Calculated properties

## CsCl-type CsH (space group Pm-3m), (110) surface, 7.9 Å film
r²SCAN results
distance between the film's outermost nuclei: 5.364 Å
shortest distance between two atoms: 3.209 Å

## (010)-oriented InGaNAs surface (space group Cm, No. 8), 5.5 Å thin film
r2SCAN+rVV10 results
electron affinity: 4.34 eV

## Ag4Al (space group I4/m, No. 87)
HSE results
remark: doubtful: it includes the strain energy of another functional's geometry
formation energy: -0.04 eV per atom

## (11-20)-oriented Ni2Ag2In5Bi surface (space group P3m1, No. 156), 9.0 Å thin film
r²SCAN results
density of states within about 0.2 eV of the Fermi level: 0.436 states/eV per atom

## ScZnGaO4 (space group R3m, No. 160), neutral zinc vacancy, supercell size: 28 atoms
GGA-PBEsol results
net spin moment of the cell: 2 μB
largest spin moment on one atom: 0.396 μB

## Pd7Ni5, (100) slab, approx. thickness 11 Å, Cu instead of the outermost Ni
HSE results
remark: doubtful: the cells may be in different spin or electronic states, so their differences needn't come from the stated change
density of states within about 0.2 eV of the Fermi level: 0.327 states/eV per atom
spin polarisation near the Fermi level: -30.27 %
largest spin moment on one atom: 1.431 μB

## (0001)-oriented WNi3 surface (space group P6_3/mmc, No. 194), 4.2 Å thin film
TM results
work function: 5.13 eV

## (100)-oriented CaCoSi surface (space group P4/nmm, No. 129), 13.5 Å thin film
r2SCAN+rVV10 results
work function: 3.47 eV